Hf monomer at an A step (square microfacet) on Pt(111) | transition-state theory on r2SCAN+rVV10 with PBEsol's prefactor (remark: this method missed its lab check on barriers; the adatom is metastable, as it's lower once it enters or rearranges the surface; the slab's magnetism may be an artefact) | periphery-diffusion hopping rate per path along the foot of the step at 25 °C 0.24 s⁻¹ | periphery-diffusion hopping rate per path along the foot of the step at 100 °C 100 s⁻¹ | periphery-diffusion hopping rate per path along the foot of the step at 250 °C 100000 s⁻¹ | periphery-diffusion hopping rate per path along the foot of the step at 400 °C 4.8e+06 s⁻¹
single Nb atom adsorbed at a close-packed step of Ag(100) | transition-state theory on RPBE with r2SCAN+rVV10's prefactor (remark: the same calculation in r2SCAN+rVV10 missed its lab check on barriers; the adatom is metastable, as it's lower once it enters or rearranges the surface) | periphery-diffusion hopping rate per path along the foot of the step at 25 °C 5.2e+06 s⁻¹ | periphery-diffusion hopping rate per path along the foot of the step at 100 °C 7.3e+07 s⁻¹ | periphery-diffusion hopping rate per path along the foot of the step at 250 °C 1.5e+09 s⁻¹ | periphery-diffusion hopping rate per path along the foot of the step at 400 °C 7.8e+09 s⁻¹
single Sb atom adsorbed at a close-packed step of Al(100) | transition-state theory on PBEsol with r2SCAN+rVV10's prefactor (remark: the same calculation in r2SCAN+rVV10 missed its lab check on barriers) | periphery-diffusion hopping rate per path along the foot of the step at 25 °C 740000 s⁻¹ | periphery-diffusion hopping rate per path along the foot of the step at 100 °C 1.5e+07 s⁻¹ | periphery-diffusion hopping rate per path along the foot of the step at 250 °C 4.5e+08 s⁻¹ | periphery-diffusion hopping rate per path along the foot of the step at 400 °C 3e+09 s⁻¹
Os monomer at a B step, the kind with triangular microfacets, on Os(0001) | transition-state theory on r2SCAN+rVV10 (remark: this method missed its lab check on barriers) | periphery-diffusion hopping rate per path along the foot of the step at 25 °C 2.2e-05 s⁻¹ | periphery-diffusion hopping rate per path along the foot of the step at 100 °C 0.048 s⁻¹ | periphery-diffusion hopping rate per path along the foot of the step at 250 °C 310 s⁻¹ | periphery-diffusion hopping rate per path along the foot of the step at 400 °C 40000 s⁻¹
single Sb adatom at a close-packed step of fcc Co(100) | transition-state theory on r2SCAN+rVV10 with RPBE's prefactor (remark: this method missed its lab check on barriers) | periphery-diffusion hopping rate per path along the foot of the step at 25 °C 3.7e+07 s⁻¹ | periphery-diffusion hopping rate per path along the foot of the step at 100 °C 3.3e+08 s⁻¹ | periphery-diffusion hopping rate per path along the foot of the step at 250 °C 4.1e+09 s⁻¹ | periphery-diffusion hopping rate per path along the foot of the step at 400 °C 1.6e+10 s⁻¹
a single Pt adatom at an A step (with a square microfacet) of Ni(111) | transition-state theory on RPBE (remark: the same calculation in r2SCAN+rVV10 missed its lab check on barriers) | periphery-diffusion hopping rate per path along the foot of the step at 25 °C 23000 s⁻¹ | periphery-diffusion hopping rate per path along the foot of the step at 100 °C 950000 s⁻¹ | periphery-diffusion hopping rate per path along the foot of the step at 250 °C 6.6e+07 s⁻¹ | periphery-diffusion hopping rate per path along the foot of the step at 400 °C 6.9e+08 s⁻¹
isolated Ag(ads) at step B (triangular microfacet) of Hf(0001) | transition-state theory on PBEsol (remark: the same calculation in r2SCAN+rVV10 missed its lab check on barriers) | periphery-diffusion hopping rate per path along the foot of the step at 25 °C 1.3e+07 s⁻¹ | periphery-diffusion hopping rate per path along the foot of the step at 100 °C 1.3e+08 s⁻¹ | periphery-diffusion hopping rate per path along the foot of the step at 250 °C 1.7e+09 s⁻¹ | periphery-diffusion hopping rate per path along the foot of the step at 400 °C 7.1e+09 s⁻¹
a single Pt adatom at a close-packed step of Ta(110) | transition-state theory on RPBE with PBEsol's prefactor (remark: the same calculation in r2SCAN+rVV10 missed its lab check on barriers) | periphery-diffusion hopping rate per path along the foot of the step at 25 °C 510 s⁻¹ | periphery-diffusion hopping rate per path along the foot of the step at 100 °C 42000 s⁻¹ | periphery-diffusion hopping rate per path along the foot of the step at 250 °C 6.3e+06 s⁻¹ | periphery-diffusion hopping rate per path along the foot of the step at 400 °C 1e+08 s⁻¹
isolated Ag(ads) at step B (triangular microfacet) of Ti(0001) | transition-state theory on PBEsol (remark: the same calculation in r2SCAN+rVV10 missed its lab check on barriers) | periphery-diffusion hopping rate per path along the foot of the step at 25 °C 7e+08 s⁻¹ | periphery-diffusion hopping rate per path along the foot of the step at 100 °C 3.1e+09 s⁻¹ | periphery-diffusion hopping rate per path along the foot of the step at 250 °C 1.7e+10 s⁻¹ | periphery-diffusion hopping rate per path along the foot of the step at 400 °C 4.5e+10 s⁻¹
Zr monomer at an A step (square microfacet) on Pd(111) | transition-state theory on RPBE with PBEsol's prefactor (remark: the same calculation in r2SCAN+rVV10 missed its lab check on barriers; the adatom is metastable, as it's lower once it enters or rearranges the surface; the slab's magnetism may be an artefact) | periphery-diffusion hopping rate per path along the foot of the step at 25 °C 1500 s⁻¹ | periphery-diffusion hopping rate per path along the foot of the step at 100 °C 110000 s⁻¹ | periphery-diffusion hopping rate per path along the foot of the step at 250 °C 1.6e+07 s⁻¹ | periphery-diffusion hopping rate per path along the foot of the step at 400 °C 2.5e+08 s⁻¹
isolated Ag(ads) at step B (triangular microfacet) of Au(111) | transition-state theory on r2SCAN+rVV10 (remark: this method missed its lab check on barriers) | periphery-diffusion hopping rate per path along the foot of the step at 25 °C 3e+07 s⁻¹ | periphery-diffusion hopping rate per path along the foot of the step at 100 °C 2.7e+08 s⁻¹ | periphery-diffusion hopping rate per path along the foot of the step at 250 °C 3.2e+09 s⁻¹ | periphery-diffusion hopping rate per path along the foot of the step at 400 °C 1.3e+10 s⁻¹
single Pd atom adsorbed at a close-packed step of Ir(100) | transition-state theory on r2SCAN+rVV10 (remark: this method missed its lab check on barriers) | periphery-diffusion hopping rate per path along the foot of the step at 25 °C 350 s⁻¹ | periphery-diffusion hopping rate per path along the foot of the step at 100 °C 37000 s⁻¹ | periphery-diffusion hopping rate per path along the foot of the step at 250 °C 7.7e+06 s⁻¹ | periphery-diffusion hopping rate per path along the foot of the step at 400 °C 1.5e+08 s⁻¹
isolated Ru adatom at the A-type step (square microfacet) of Ru(0001), with every third edge site occupied by Ni | transition-state theory on r2SCAN+rVV10 with PBEsol's prefactor (remark: this method missed its lab check on barriers; the program warned about an electronic state; functionals disagree on its spin; the slab's magnetism may be an artefact; the added element's arrangement is assumed) | periphery-diffusion hopping rate per path along the foot of the step at 25 °C 1.2e-08 s⁻¹ | periphery-diffusion hopping rate per path along the foot of the step at 100 °C 0.00019 s⁻¹ | periphery-diffusion hopping rate per path along the foot of the step at 250 °C 11 s⁻¹ | periphery-diffusion hopping rate per path along the foot of the step at 400 °C 5000 s⁻¹